| Compound | System | Theory | Remark | Bond length C-C (at the defect) [Å] |
|---|---|---|---|---|
| 4H-SiC | pair made of vanadium replacing Si and the C self-interstitial, 4H structure, net charge +1, C3v-symmetric geometry | PBEsol at r2SCAN's lattice | the ground state's spin is unsure | 1.335 |